Simulation summary

crystal & symmetry & case & theory & remark & result \\
\hline
monoclinic ZrO2 & P21/c & interstitial F next to interstitial H, charge +1, spin 1/2, about C1 symmetry, nucleus: Zr with 7 O at 2.07 to 2.24 Å, 2.19 Å from the atom with the most spin & DD-PBE0 on HSE06 geometries & - & C$_Q$(⁹¹Zr) -33.6 MHz; spin density integrated over the atom's Voronoi cell -0.017 electrons \\
HfZrO4 & Pc & C on O's site next to a vacancy of O, polar orthorhombic phase, Hf and Zr in alternate (001) planes, charge +3, spin 1/2, on the O site with 1 Hf and 2 Zr at a mean 2.11 Å and the O site with 2 Hf and 1 Zr at a mean 2.11 Å, about C1 symmetry, nucleus: Zr with 6 O at 2.04 to 2.28 Å and 1 C at 2.27 Å, 2.27 Å from the atom with the most spin & r2SCAN on HSE06 geometries & - & C$_Q$(⁹¹Zr) -63.9 MHz; spin density integrated over the atom's Voronoi cell 0.053 electrons \\
alpha-Al$_2$O$_3$ & No. 167 & Zr$_{\mathrm{Al}}$, charge 0, spin 1/2, about C1 symmetry, nucleus: Zr with 6 O at 1.99 to 2.19 Å, part of the defect and with the most spin & r2SCAN on HSE06 geometries & not checked against measurements & C$_Q$(⁹¹Zr) -49.4 MHz \\
alpha-quartz SiO$_2$ & No. 154 & (V$_{\mathrm{O}}$ + Zr$_{\mathrm{Si}}$) complex, charge +1, spin 1/2, about C1 symmetry, nucleus: Zr with 3 O at 1.89 Å, part of the defect, 3.03 Å from the atom with the most spin & PBEsol on HSE06 geometries & this charge is never the stable one & C$_Q$(⁹¹Zr) -38.2 MHz; spin density integrated over the atom's Voronoi cell 0.280 electrons \\
ZrSiO4 & I41/amd & vacancy of O, charge -1, spin 1/2, about Cs symmetry, nucleus: Zr with 7 O at 2.11 to 2.29 Å, 3.56 Å from the atom with the most spin & HSE06 hybrid DFT & not checked against measurements & C$_Q$(⁹¹Zr) -35.8 MHz; asymmetry parameter of the electric-field-gradient (EFG) tensor 0.45 \\